First-principles data

Calculations on SnInTeI [Pmn21, No. 31] with r2SCAN+rVV10 yield an E_f of -0.4 eV atom⁻¹.